Simulation summary

compound	symmetry	system	theory	result
lithium metaborate (LiBO2)	I-42d	V_Li, in the growth that favours it most	r2SCAN with HSE06 band edges	charge-state +2 formation energy (E_F at the VB maximum) 1.01 eV; charge-state 0 formation energy (E_F at the VB maximum) 1.50 eV; charge-state -1 formation energy (E_F at the VB maximum) 3.48 eV
BaPdSn	P21/c	(001) surface, ending in BaSn over Pd	DFT (r2SCAN)	mean tensile surface stress (τ_11 + τ_22)/2 0.7 N/m